Calculated properties

Al(C2H5)3 + CH3 → Al(CH3CH)(C2H5)2 + CH4 (abstraction, gas phase) / transition-state theory with Eckart tunneling on r²SCAN-D4//ωB97X-D3(BJ) / log10 of the rate constant in cm³ molecule⁻¹ s⁻¹ (100 °C, high-pressure limit): -14.9 / log10 of the rate constant in cm³ molecule⁻¹ s⁻¹ (200 °C, high-pressure limit): -14.4 / log10 of the rate constant in cm³ molecule⁻¹ s⁻¹ (300 °C, high-pressure limit): -14.1 / log10 of the rate constant in cm³ molecule⁻¹ s⁻¹ (400 °C, high-pressure limit): -13.8
polar orthorhombic (Pca21) HfO2 with Ce on 6.25% of the cation sites, with the dopants filling adjacent cation planes in turn, normal to the polar phase's b axis, stress-free, Hf30Ce2O64 cell, single domain, axis 1 the long one and 3 along the polarization as counted from fluorite / r²SCAN (remark: not checked against measurements) / elastic constant C44: 94 GPa / elastic constant C55: 88 GPa / elastic constant C66: 128 GPa
pristine surface of amorphous InGaZnO4, intact adsorbed iPrOH, adsorbed at an areal density of 0.86/nm² / r²SCAN on r²SCAN+rVV10 geometries (remark: one small patch, and a learned potential made the glass) / shift of the vacuum level by the adsorbate (relative to the adsorbate-free surface): -0.84 eV
gaseous Mo(CO)3(NH3), name: amminetricarbonylmolybdenum / ωB97M-V//ωB97X-D3(BJ) (remark: not checked against measurements; far from the other functionals) / adiabatic ionization energy: 6.90 eV
quartz (silicon(IV) oxide) in P3_221, trigonal, pair made of a P substitutional on Si and a Ge substitutional on Si (P_Si–Ge_Si), charge 0, spin 1/2, about C1 symmetry, nucleus: O with 1 P at 1.49 Å and 1 Ge at 2.12 Å, 2.12 Å from the atom with the most spin / HSE06 (remark: this charge is never the stable one) / net p spin on the atom (in its PAW sphere): 0.100 electrons
HCl precursor or reactant on an unpassivated β-Mo2N(001) surface, molecular adsorbate, areal density 0.69 nm⁻² / vdW-DF2 (remark: the surface is metastable, as it has a lower form; at best metastable, as a reacted form is lower in r2SCAN+rVV10) / shortest bond from adsorbate Cl to surface Mo: 2.87 Å
interstitial H near the a-Al2O3/a-InGa3Zn2O8 interface, depth of 6.4 Å in amorphous InGa3Zn2O8 from interface 1, 1 O neighbor(s) in charge state +1, 2 Zn neighbor(s) in charge state -1, EF = E_VBM of a-InGa3Zn2O8, referenced to molecular H2 / HISS (remark: one site in one model; not checked against measurements) / formation energy (charge +1): -3.93 eV / formation energy (charge -1): 4.27 eV
reaction Ni(tmeda)Cl2* → Ni(CH3N(CH2)CH2CH2N(CH3)CH3)Cl2* + H* on Ni/Si-terminated NiSi(111), tmeda: tetramethylethylenediamine / RPBE//rev-vdW-DF2 (remark: this method puts whole depositions too far uphill; may be bound too weakly, as this method favours another spin) / reaction energy (each species adsorbed separately): -1.27 eV
vacancy-compensated Zr-doped zinc-blende GaN (Zr on 12.5% and vacancies on 4.17% of cation sites), fully relaxed Ga40Zr6N48 supercell, one special quasi-random structure / HSE06 on r²SCAN+rVV10 geometries (remark: not checked against measurements) / highest filled level relative to the wurtzite phase's (aligned at the anions): 0.07 eV / lowest empty level relative to the wurtzite phase's (aligned at the anions): -0.20 eV
dissociative electron attachment to gas-phase CF3CF2CHF2 forming CHF2⁻ and C2F5, parent molecule: 1,1,1,2,2,3,3-heptafluoropropane / ωB97M-V//ωB97X-D3(BJ) (remark: not checked against measurements) / thermochemical threshold energy at 0 K: 3.18 eV
hexagonal SiC (4H, P6₃mc) with 1.3×10²¹ Te atoms/cm³ occupying 2.78% of the C positions, periodic array of neutral dopants, site beside 4 Si (hexagonal), at the undoped r2SCAN lattice, site symmetry m, no spin-orbit coupling / r²SCAN (remark: not checked against measurements; another form is close in energy, and other methods may prefer it; one dopant per cell can't show mixed charge states) / number of free carriers per dopant in the host's bands: 0.00
antipolar orthorhombic (Pbca) Hf0.5Zr0.5O2 with La on 6.25% of the cation sites and compensating vacancies on 1.56% of the O sites, clamped to the polar phase's (001) plane at -1% biaxial strain, in its own lowest orientation, one quasi-random Hf15Zr15La2O63 cell / r²SCAN (remark: not checked against measurements) / shortest edge of the pseudocubic cell: 5.027 Å / middle edge of the pseudocubic cell: 5.147 Å / longest edge of the pseudocubic cell: 5.245 Å
moly disilicide (MoSi2) in I4/mmm, tetragonal, C11b crystal, shear plane (001), shear direction [110], cell otherwise free to relax / GGA-PBEsol (remark: the same calculation in r2SCAN missed its lab check) / ideal shear strength (first peak of the true stress): 35.3 GPa
aqueous [Ni(C5H10NO2S)(H2O)3]⁺, octahedral, triplet, ligand bound by 1 amine N, 1 carboxyl O and 1 thioether S; ligand, in any protonation state: L-methioninate / ωB97M-V/SMD//B3LYP-D4 with no outer waters / Wiberg bond order from Ni to the ligand's carboxyl O: 0.20 / Wiberg bond order from Ni to the ligand's amine N: 0.24 / Wiberg bond order from Ni to the ligand's thioether S: 0.26 / lowest Wiberg bond order from Ni to water: 0.13 / highest Wiberg bond order from Ni to water: 0.15
reaction Ti(CH3NCH2)* → Ti* + CH3NCH2* on Si-terminated C49-TiSi2(021) (axes a < c < b) / harmonic transition-state theory on rev-vdW-DF2 (remark: this method missed its lab check on barriers; the surface itself rearranges) / log10 of the forward rate constant in s⁻¹ (200 °C): -0.5 / log10 of the forward rate constant in s⁻¹ (300 °C): 1.7 / log10 of the forward rate constant in s⁻¹ (400 °C): 3.2 / log10 of the backward rate constant in s⁻¹ (300 °C, per site at unit coverages): 6.2
amorphous indium gallium zinc oxide with an atomic ratio of In:Ga:Zn = 2:1:2, O atom (bonded to 3 Ga; to 2 In and 2 Ga without the defect; 2.94 Å from the defect) at interstitial H (charge +1; as a hydroxyl; nearest metals Ga at 2.3 Å, Ga at 2.5 Å, Zn at 2.7 Å, Ga at 3.3 Å and In at 3.3 Å) / r²SCAN (remark: not checked against measurements; a learned potential made the glass; includes a lasting rearrangement of the glass; without the cell's charged background, about 0.2 eV higher per unit of positive charge; with the core hole its sign may differ) / initial-state O 1s binding-energy shift (relative to its element's mean in the defect-free film): -0.37 eV / initial-state O 1s binding-energy shift (relative to the same atom without the defect): -0.13 eV
decomposition of surface-bound CH3CH2CH2C to surface-bound CH3CH2CHC and hydrogen adatom on Ru(10-15) / rev-vdW-DF2 (remark: not checked against measurements) / reaction energy (each species adsorbed separately): -0.35 eV
amorphous hydrogenated silicon with 10 at.% hydrogen content (simulated as H12Si108), one NO molecule, lowest-energy interstitial site of one cell, centre 2.22 Å from the nearest pristine host atom, shortest contact with the host N···H 2.40 Å / r²SCAN+rVV10 (remark: not checked against measurements; a learned potential made the glass; the search can miss sites where the gas takes an electron or reacts; for the intact gas, which may also react with the glass) / solution energy (from the free gas, negative if bound): -0.13 eV / zero-point correction to the solution energy: 0.03 eV
AlClI* on Al/Ir-terminated IrAl(110) / rev-vdW-DF2 (remark: this method missed its lab check; some starts fell apart, so it may be short-lived) / formation energy (against Al(s), HCl(g), HI(g) and H2(g)): -4.24 eV
the reaction Si3H8* + F* → SiH3SiH2SiH2* + HF* on Si-terminated IrSi(011) (axes b < a < c) / rev-vdW-DF2 (remark: this method missed its lab check) / activation barrier from the separately adsorbed reactants: 1.58 eV
AlCl3 adsorbed on Ge(111)-(1×1)-Cl with monolayer Cl termination of the top Ge atoms, molecular adsorbate, areal density 0.80 nm⁻² / ωB97M-V//r²SCAN+rVV10 (remark: not checked against measurements) / adsorption energy (against half a free Al2Cl6 molecule): 0.31 eV
bare W(110), reaction C5H13O2Si* + H2O → C5H14O3Si + H* at a full inhibitor layer of trimethoxy(propyl)silane (bound by Si(nPr)(OMe)3 → SiC5H13O2* + CH2O* + ½ H2; 2.0 per nm²), 1.48 nm² cell, gas at 10 Pa / transition-state theory on rev-vdW-DF2//r²SCAN+rVV10 (remark: r2SCAN+rVV10 missed its lab check on layers' densities and losses; a lower path may exist; other bonds change too; the reference surface relaxed to a lower form; with estimated vibrations) / log10 of the rate constant of the reaction from the adsorbed state in s⁻¹ (250 °C): 3.4
beta-trisilicon tetranitride in P6_3/m, hexagonal, P substitutional on N (P_N), charge +1, spin 1/2, on the N site with 3 Si at a mean 1.73 Å, about C3h symmetry, nucleus: Si with 4 N at 1.73 to 1.76 Å, 3.38 Å from the atom with the most spin, mean of 6 alike / r²SCAN on HSE06 geometries (remark: this charge is never the stable one; the isotropic part lacks core polarization) / isotropic ²⁹Si hyperfine coupling a: 2.95 MHz / axial ²⁹Si hyperfine coupling b (A∥ = a + 2b): -0.54 MHz
LiAg2Al in Fm-3m, cubic, single-crystalline, specularity parameter p = 0, average over crystal orientations / r²SCAN + a Boltzmann size-effect model (remark: not checked against measurements; its bulk resistivity comes from a calculation that missed its lab check) / thin-film resistivity at 295 K (5 nm thick): 12.5 μΩ cm / thin-film resistivity at 295 K (10 nm thick): 8.85 μΩ cm / thin-film resistivity at 295 K (20 nm thick): 6.80 μΩ cm / thin-film resistivity at 295 K (50 nm thick): 5.50 μΩ cm
the reaction CH3NC(CH3)N* → CH3CNCH3* + N* on Sc/Si-terminated ScSi(010) (axes c < a < b) / optB88-vdW//rev-vdW-DF2 (remark: the same calculation in rev-vdW-DF2 missed its lab check; the program warned about an electronic state) / activation barrier from the adsorbed reactant: 1.04 eV
amorphous oxide of In and Ga in the atomic ratio 2:1, O atom (bonded to 2 In and 1 Ga at 1.83 to 2.11 Å), sample 2, generated by quenching, no defect introduced / r²SCAN with semicore states (remark: such values missed their lab check; a learned potential made the glass) / quadrupole coupling C_Q of ¹⁷O: 4.45 MHz
gas-phase reaction GeH2Cl2 → GeH2Cl + Cl / ωB97M(2)//PBE0-D3(BJ) / bond dissociation enthalpy at 298 K: 400.9 kJ/mol
asymmetrical tilt grain boundary Σ3 (11-1)/(-1-15), rotation axis [1-10], in fcc Cu / r²SCAN (remark: this method missed its lab check; a lower structure may exist) / grain boundary energy: 0.716 J/m² / excess volume per area: 0.21 Å
the gas-phase ion-pair formation e⁻ + MoO2S → MoOS⁺ + O⁻ + e⁻ / r²SCAN-D4//ωB97X-D3(BJ) (remark: not checked against measurements) / thermochemical threshold energy at 0 K: 12.87 eV
interstitially O-doped asymmetric Σ75 52.2° (3 -4 0)/(2 -11 10) GB of CsCl-type NiAl, number 128 of 141 candidate sites, most stable first, ranked by a machine-learned force field, solute areal density 0.81 nm⁻² / r²SCAN + Landauer transport (remark: this method missed its lab check on pure metals' clean boundaries; may depend on the cell's size; may not be converged) / specific resistance added to the clean boundary's: 0.12 fΩ m² / specific resistance: 0.842 fΩ m² / mean electron reflection probability (incident from the (3 -4 0) grain): 46.2 % / mean electron reflection probability (incident from the (2 -11 10) grain): 46.7 % / Landauer conductance per area: 0.5516 ×10¹⁵ S/m²
gaseous TiMe4⁺, doublet, rearranged, cation of: tetramethyltitanium / ωB97X-D3(BJ) / zero-point energy: 3.936 eV
gas-phase reaction Y(hfac)3 → Y(hfac)2 + hfac, hfac: hexafluoroacetylacetonato / a collision-limit estimate on ωB97M(2)//PBE0-D3(BJ) (remark: not checked against measurements) / log10 of an upper bound on the high-pressure rate constant in s⁻¹ (200 °C): -34.0 / log10 of an upper bound on the high-pressure rate constant in s⁻¹ (300 °C): -24.3 / log10 of an upper bound on the high-pressure rate constant in s⁻¹ (400 °C): -17.5